At the r2SCAN with HSE06 band edges level, a Ga substitutional on Ge (Ga<sub>Ge</sub>) in ordered Ge<sub>0.1875</sub>Si<sub>0.8125</sub> (P1, #1) (under growth conditions most conducive to the defect, on the 1a site at (0.5, 0.82, 0.06)) shows a formation energy with Fermi level at valence band top (charge 0) of 0.86 eV and a formation energy with Fermi level at valence band top (charge -1) of 0.89 eV.

At the r2SCAN with HSE06 band edges level, a Se antisite on the Zn site (Se<sub>Zn</sub>) in ordered Cd<sub>0.2</sub>Zn<sub>0.8</sub>Se (R3m, #160) (under growth conditions most conducive to the defect, on the 3a site at (0, 0, 0.8)) (remark: further charges may be stable) shows a formation energy with Fermi level at valence band top (charge +2) of 1.36 eV, a formation energy with Fermi level at valence band top (charge +1) of 1.29 eV, a formation energy with Fermi level at valence band top (charge 0) of 1.61 eV, a formation energy with Fermi level at valence band top (charge -1) of 3.19 eV and a formation energy with Fermi level at valence band top (charge -2) of 4.76 eV.

At the r2SCAN+rVV10 with HSE06 band edges level, interstitial Cu in chalcostibite CuSbS2 (Pnma) (in the growth that favours it most) shows a formation energy with Fermi level at valence band top (charge +1) of 0.30 eV, a formation energy with Fermi level at valence band top (charge 0) of 1.79 eV and a formation energy with Fermi level at valence band top (charge -1) of 2.74 eV.

At the r2SCAN with HSE06 band edges level, an O self-interstitial (O<sub>i</sub>) in Al<sub>4</sub>GeO<sub>8</sub> (C2/m, #12) (in the growth environment that most promotes this defect) shows a formation energy with Fermi level at valence band top (charge +1) of 2.15 eV, a formation energy with Fermi level at valence band top (charge 0) of 3.48 eV, a formation energy with Fermi level at valence band top (charge -1) of 5.96 eV and a formation energy with Fermi level at valence band top (charge -2) of 9.04 eV.